We ran r²SCAN on Ni2PdPt2 [C2/m] and found that its mean Bader basin volume (Ni) is 10.3 Å³, its mean Bader basin volume (Pd) is 14.2 Å³ and its mean Bader basin volume (Pt) is 16.5 Å³.
When ZnMnIn2Br6 [P1] is calculated with r²SCAN+U+rVV10, the mean Bader basin volume (Zn) is 13.6 Å³, the mean Bader basin volume (Mn) is 14.8 Å³, the mean Bader basin volume (In) is 36.8 Å³ and the mean Bader basin volume (Br) is 37.5 Å³.
We ran r²SCAN on silica [Pm-3m] and found that its mean Bader basin volume (Si) is 2.7 Å³ and its mean Bader basin volume (O) is 18.3 Å³.
When H6IrLiMg [P-43m] is calculated with r²SCAN, the mean Bader basin volume (Li) is 3.7 Å³, the mean Bader basin volume (Mg) is 5.6 Å³, the mean Bader basin volume (Ir) is 20.8 Å³ and the mean Bader basin volume (H) is 7.2 Å³.
When Ca2In3Zn [Pmm2] is calculated with r²SCAN, the mean Bader basin volume (Ca) is 15.2 Å³, the mean Bader basin volume (Zn) is 24.7 Å³ and the mean Bader basin volume (In) is 32.5 Å³.
We ran r²SCAN on BrC2Pu2 [C2/c] and found that its mean Bader basin volume (Pu) is 20.8 Å³, its mean Bader basin volume (C) is 12.4 Å³ and its mean Bader basin volume (Br) is 29.5 Å³.
When Ga3HfPt4Sr2 [P-4m2] is calculated with r²SCAN, the mean Bader basin volume (Sr) is 17.9 Å³, the mean Bader basin volume (Hf) is 15.5 Å³, the mean Bader basin volume (Pt) is 26.4 Å³ and the mean Bader basin volume (Ga) is 15.6 Å³.
When ordered Zr0.75Ti0.25Rh [P4/mmm] is calculated with r²SCAN, the mean Bader basin volume (Zr) is 13.7 Å³, the mean Bader basin volume (Ti) is 9.4 Å³ and the mean Bader basin volume (Rh) is 21.0 Å³.
We ran r²SCAN+rVV10 on C16H12N2O4PbS [P-1] and found that its mean Bader basin volume (N) is 13.7 Å³, its mean Bader basin volume (H) is 6.0 Å³, its mean Bader basin volume (Pb) is 22.5 Å³, its mean Bader basin volume (C) is 9.1 Å³, its mean Bader basin volume (O) is 16.3 Å³ and its mean Bader basin volume (S) is 24.6 Å³.
When O12Sc2Se4Sr [P-1] is calculated with r²SCAN, the mean Bader basin volume (Sr) is 18.6 Å³, the mean Bader basin volume (Sc) is 8.4 Å³, the mean Bader basin volume (Se) is 15.5 Å³ and the mean Bader basin volume (O) is 15.9 Å³.
We ran r²SCAN on Mg9Sn5 [R-3] and found that its mean Bader basin volume (Mg) is 8.2 Å³ and its mean Bader basin volume (Sn) is 52.5 Å³.
When BaGaRh [P213] is calculated with r²SCAN, the mean Bader basin volume (Ba) is 28.3 Å³, the mean Bader basin volume (Rh) is 27.8 Å³ and the mean Bader basin volume (Ga) is 22.2 Å³.
We ran r²SCAN+rVV10 on Br9CdCs3Hg2 [P-3m1] and found that its mean Bader basin volume (Cs) is 39.6 Å³, its mean Bader basin volume (Hg) is 20.4 Å³, its mean Bader basin volume (Cd) is 16.6 Å³ and its mean Bader basin volume (Br) is 36.9 Å³.
When Ag2CeGe2 [I4/mmm] is calculated with r²SCAN, the mean Bader basin volume (Ce) is 22.1 Å³, the mean Bader basin volume (Ag) is 19.6 Å³ and the mean Bader basin volume (Ge) is 20.6 Å³.
We ran r²SCAN+rVV10 on CCrSr [P4/nmm] and found that its mean Bader basin volume (Sr) is 30.1 Å³, its mean Bader basin volume (Cr) is 10.2 Å³ and its mean Bader basin volume (C) is 17.2 Å³.
We ran r²SCAN on AuNiPt4 [P4/mmm] and found that its mean Bader basin volume (Ni) is 9.6 Å³, its mean Bader basin volume (Pt) is 16.0 Å³ and its mean Bader basin volume (Au) is 16.0 Å³.
When Au4BiPd4 [I4/mmm] is calculated with r²SCAN, the mean Bader basin volume (Pd) is 16.1 Å³, the mean Bader basin volume (Au) is 17.9 Å³ and the mean Bader basin volume (Bi) is 18.4 Å³.
When BiAlO3 [I4/mcm] is calculated with r²SCAN, the mean Bader basin volume (Bi) is 15.7 Å³, the mean Bader basin volume (Al) is 3.1 Å³ and the mean Bader basin volume (O) is 11.6 Å³.
When YZn2 [Fd-3m] is calculated with r²SCAN, the mean Bader basin volume (Y) is 16.9 Å³ and the mean Bader basin volume (Zn) is 19.7 Å³.
We ran r²SCAN on CuGa2MnPt4 [P4/mmm] and found that its mean Bader basin volume (Mn) is 9.6 Å³, its mean Bader basin volume (Pt) is 18.4 Å³, its mean Bader basin volume (Cu) is 10.3 Å³ and its mean Bader basin volume (Ga) is 10.6 Å³.
We ran r²SCAN+rVV10 on BiCs2SbSr2 [P4mm] and found that its mean Bader basin volume (Cs) is 46.8 Å³, its mean Bader basin volume (Sr) is 23.8 Å³, its mean Bader basin volume (Bi) is 72.7 Å³ and its mean Bader basin volume (Sb) is 70.7 Å³.
We ran r²SCAN on BaYCuS3 [Cmcm] and found that its mean Bader basin volume (Ba) is 26.0 Å³, its mean Bader basin volume (Y) is 14.1 Å³, its mean Bader basin volume (Cu) is 13.4 Å³ and its mean Bader basin volume (S) is 28.5 Å³.
When C2H8N10 [P21/c] is calculated with r²SCAN+rVV10, the mean Bader basin volume (C) is 4.3 Å³, the mean Bader basin volume (H) is 2.8 Å³ and the mean Bader basin volume (N) is 14.3 Å³.
When FeSb4 [C2221] is calculated with r²SCAN, the mean Bader basin volume (Fe) is 13.7 Å³ and the mean Bader basin volume (Sb) is 26.8 Å³.
We ran r²SCAN+rVV10 on C9H10ClNO [P-1] and found that its mean Bader basin volume (C) is 9.6 Å³, its mean Bader basin volume (H) is 5.7 Å³, its mean Bader basin volume (O) is 15.9 Å³, its mean Bader basin volume (N) is 13.0 Å³ and its mean Bader basin volume (Cl) is 31.8 Å³.
When Ga2InPd9 [P4/mmm] is calculated with r²SCAN, the mean Bader basin volume (Pd) is 15.9 Å³, the mean Bader basin volume (In) is 14.5 Å³ and the mean Bader basin volume (Ga) is 12.0 Å³.
We ran r²SCAN on Au2Ca3Pb3 [P-62m] and found that its mean Bader basin volume (Ca) is 14.2 Å³, its mean Bader basin volume (Au) is 31.5 Å³ and its mean Bader basin volume (Pb) is 35.6 Å³.
We ran r²SCAN+rVV10 on NpTe8Tl4Y3 [R-3m] and found that its mean Bader basin volume (Tl) is 32.0 Å³, its mean Bader basin volume (Y) is 16.7 Å³, its mean Bader basin volume (Np) is 23.8 Å³ and its mean Bader basin volume (Te) is 43.8 Å³.
We ran r²SCAN+rVV10 on Y3Se2 [R-3m] and found that its mean Bader basin volume (Y) is 23.2 Å³ and its mean Bader basin volume (Se) is 30.8 Å³.
We ran r²SCAN on FeGeMnTi [F-43m] and found that its mean Bader basin volume (Ti) is 10.5 Å³, its mean Bader basin volume (Mn) is 12.9 Å³, its mean Bader basin volume (Fe) is 13.6 Å³ and its mean Bader basin volume (Ge) is 17.7 Å³.
When IrLa4Sn [P21/m] is calculated with r²SCAN, the mean Bader basin volume (La) is 28.7 Å³, the mean Bader basin volume (Ir) is 34.7 Å³ and the mean Bader basin volume (Sn) is 46.4 Å³.
We ran r²SCAN+rVV10 on BiNi2Te3 [P-3m1] and found that its mean Bader basin volume (Bi) is 26.8 Å³, its mean Bader basin volume (Ni) is 13.1 Å³ and its mean Bader basin volume (Te) is 28.5 Å³.